At the SevenNet-l3i5 (machine-learned potential) level, neutral antisite Si on the Mn sublattice (Si_Mn) (site 1 of 3) in orthorhombic Mn5Co6Si (manganese cobalt silicide) (Immm, orthorhombic) (pure-element reservoirs, 24-atom supercell) shows a formation energy of -0.98 eV.
According to PET-MAD-S 1.6 (machine-learned potential), the neutral C vacancy (Vac_C) (next to 6 Ta) in monoclinic Ta5W2VC8 (tantalum tungsten vanadium carbide) (Cm, monoclinic) (pure-element reservoirs, 48-atom supercell) has a formation energy of 0.68 eV.
According to PET-OMat-S (machine-learned potential), neutral antisite Pd on the Se sublattice (Pd_Se) (3-fold site) in a sheet of Pd2Se3 (palladium selenide) (Pd-rich environment, 20 atoms per supercell) has a formation energy of 1.09 eV.
At the r2SCAN+D3(BJ) level, a neutral O vacancy (site 1 of 7) in Sr2V2O7 (P-1) (44-atom cell, from the pure elements) (remark: doubtful: it includes the strain energy of another functional's geometry) shows a formation energy of 4.44 eV.
At the PET-MAD-S 1.6 (machine-learned potential) level, the neutral Rh vacancy (V_Rh) in tetragonal SrRh2SiGe (I4mm, tetragonal) (pure-element reservoirs, 25-atom supercell) shows a formation energy of 2.66 eV.
At the DFT-PBEsol level, the neutral W vacancy (V_W) in tetragonal NbWGeSi3 (P4mm, tetragonal) (pure-element reservoirs, 24-atom supercell) shows a formation energy of 3.68 eV.
According to r2SCAN+SOC, a neutral Zr vacancy (3-fold site) in Zr4C3P (R-3m) (32-atom cell, from the pure elements) (remark: doubtful: it includes the strain energy of another functional's geometry) has a formation energy of 6.76 eV.
According to DFT-r2SCAN, neutral antisite Sn on the Ge sublattice (Sn_Ge) (site 1 of 2) in orthorhombic HfSnGe2O8 (Imm2, orthorhombic) (pure-element reservoirs, 36-atom supercell) has a formation energy of -0.21 eV.
At the DFT-HSE06 level, a neutral O vacancy (site 1 of 2) in WPO4F (C2/c) (28-atom cell, from the pure elements) (remark: doubtful: it includes the strain energy of another functional's geometry) shows a formation energy of 3.05 eV.
According to r2SCAN+D3(BJ), a neutral Sb vacancy in LaPtSbO6 (P312) (54-atom cell, from the pure elements) has a formation energy of 11.03 eV.
At the DFT-HSE06 level, a neutral Zr vacancy in Ra2ZrO4 (I4/mmm) (35-atom cell, from the pure elements) (remark: doubtful: it includes the strain energy of another functional's geometry) shows a formation energy of 17.06 eV.
At the DFT-r2SCAN level, the neutral P vacancy (V_P) in orthorhombic ordered In0.75Ga0.25P0.5As0.5 (Fmm2, orthorhombic) (pure-element reservoirs, 32-atom supercell) shows a formation energy of 2.83 eV.